| Formula | Symmetry | measured | Method | Remark | Result |
|---|---|---|---|---|---|
| orthorhombic CsPbBr3(010) covered by NdSF(001) | - | - | r2SCAN+rVV10 | - | separation work 0.404 J m⁻²; shortest interfacial contact distance 2.81 Å; interface dipole 0.221 eV |
| CaS(100) covered by Ir2P(110), fit 2 | - | - | r2SCAN+rVV10 | - | shortest interfacial contact distance 2.47 Å; interface dipole 1.72 eV |
| ZrN(100) covered by Tm(10-10) | - | - | r2SCAN+rVV10 | - | separation work 2.31 J m⁻²; shortest interfacial contact distance 2.32 Å; contact potential 1.42 eV |
| inverse perovskite Ca3SnO | - | - | PBEsol | - | E_f -1.70 eV/atom |
| ZrNBr/CdPSe3 heterobilayer | - | - | r2SCAN+rVV10 | - | E_bind 12.7 meV/Å^2; d_int 3.54 Å; interface dipole -0.0224 eV |
| Nb3MoB8 | P6/mmm, #191 | - | r2SCAN | - | atomic volume 9.1 Å³ per atom |
| Au/BeTe(110) interface | - | - | r2SCAN | - | specific interface energy γ_i 0.877 J m⁻² |
| K2Te(111) on a ZrSiO4(100) substrate | - | - | r2SCAN+rVV10 with HSE06 band edges | - | E_v(K2Te) - E_v(ZrSiO4) 3.43 eV; E_c(K2Te) - E_c(ZrSiO4) -0.280 eV |
| CdF2(111) covered by NiGe(101) | - | - | r2SCAN+rVV10 | - | shortest interfacial contact distance 2.00 Å; interface dipole -0.0753 eV |
| monolayer PtTe2 on Cu3Au(111) | - | - | r2SCAN+rVV10 with HSE06 band edges | this method failed a lab check: a barrier's change between two contacts, against spectra | n-type Schottky barrier 0.776 eV; p-type Schottky barrier -0.125 eV |
| NbRh3(100) covered by SrRuO3(010) | - | - | r2SCAN+rVV10 | - | separation work 4.61 J m⁻²; shortest interfacial contact distance 1.97 Å; contact potential -0.168 eV |
| NiAl on InGaAs2(110) | - | - | r2SCAN | - | specific interface energy γ_i 1.30 J m⁻² |
| InN(11-20) on a GaAs(110) substrate | - | the interface of InN with GaAs: valence band offset = 0.94 eV (in size, (111) face, InN on GaAs(111), type II, photoemission), conduction band offset = 1.66 eV (in size, (111) face, InN on GaAs(111), type II, photoemission) | r2SCAN+rVV10 with HSE06 band edges | - | E_v(InN) - E_v(GaAs) -0.898 eV; E_c(InN) - E_c(GaAs) -1.52 eV |
| MgCl2(0001) on an AlP(110) substrate | - | - | r2SCAN+rVV10 with HSE06 band edges | - | E_v(MgCl2) - E_v(AlP) -2.74 eV; E_c(MgCl2) - E_c(AlP) 2.00 eV |
| F-43m AlSb(111)B on P63mc MgTe(10-10) | - | - | r2SCAN+rVV10 with HSE06 band edges | - | E_v(AlSb) - E_v(MgTe) 1.44 eV; E_c(AlSb) - E_c(MgTe) -0.114 eV |
| Ag(100)/Sr3Sn2O7(100) stack | - | - | r2SCAN+rVV10 with HSE06 band edges | this method failed a lab check: a barrier's change between two metals on one substrate | n-type Schottky barrier 1.10 eV; p-type Schottky barrier 3.03 eV |
| CrN(100) covered by GaAs(110) | - | - | r2SCAN+rVV10 | - | separation work 0.720 J m⁻²; shortest interfacial contact distance 2.54 Å; interface dipole 0.543 eV |
| AlF3(10-14) on a trigonal SiO2(01-11) substrate | - | - | r2SCAN+rVV10 with HSE06 band edges | - | E_v(AlF3) - E_v(SiO2) -3.36 eV; E_c(AlF3) - E_c(SiO2) -0.475 eV |
| Sb/InAs(110) interface | - | - | r2SCAN with HSE06 band edges | this method failed a lab check: a barrier's change between two contacts on one III–V crystal; this method failed a lab check: a barrier's change between two nitrides or other such compounds on Si or Ge | n-type Schottky barrier -0.538 eV; p-type Schottky barrier 0.787 eV |
| Ir3Au electrode on SiO2 | - | - | r2SCAN | a learned potential made the glass | effective workfunction Φ_eff 4.86 eV; metal work function after separation from the dielectric 5.01 eV; work per unit area to separate the interface without relaxation 0.267 J m⁻² |
| ZrSe2/MoTeS heterobilayer | - | - | r2SCAN+rVV10 with HSE06 band edges | this method failed a lab check: barrier for holes | E_v(MoTeS) - E_v(ZrSe2) -0.246 eV |
| In0.1875Ga0.8125As0.5625P0.4375/Ga0.6875In0.3125P heterojunction, coherently strained to (001)-oriented GaAs | - | - | HSE06 with spin–orbit coupling | - | E_c(Ga0.6875In0.3125P) - E_c(In0.1875Ga0.8125As0.5625P0.4375) 0.204 eV; E_v(In0.1875Ga0.8125As0.5625P0.4375) - E_v(Ga0.6875In0.3125P) 0.234 eV; calculated bandgap of In0.1875Ga0.8125As0.5625P0.4375 1.52 eV; calculated bandgap of Ga0.6875In0.3125P 1.96 eV |
| MgRh2O4(111) covered by Ba5Ta4O15(0001) | - | - | r2SCAN+rVV10 | - | separation work 2.07 J m⁻²; shortest interfacial contact distance 2.00 Å; interface dipole -0.925 eV |
| CoB (cobalt monoboride) | I41/amd, #141 | - | r2SCAN | - | E_f -0.25 eV/atom |